DFT-PBE run on Ge2Si2N4SO (Cm) finished: GeSiN2O–GeSiN2S mixing energy (Cm endmembers as reference) = -41.83 meV atom⁻¹